Al<sub>6</sub>Mn<sub>4</sub>CaSi<sub>2</sub> (Immm, orthorhombic) was studied in r2SCAN, where its modulus of rigidity equals 72 GPa and its elastic modulus equals 168 GPa.
AlGaLa (I4<sub>1</sub>md, tetragonal) was studied in r2SCAN, where its net magnetization equals 0.0 μ_B/atom.
Within r2SCAN, MoZr<sub>2</sub>GaN<sub>5</sub> (P1, triclinic) is found to have an E<sub>form</sub> of -1.2 eV/atom.
Within r2SCAN, NiTa<sub>4</sub>H<sub>5</sub> (I-4m2, tetragonal) is found to have a volume of 10 Å3/atom.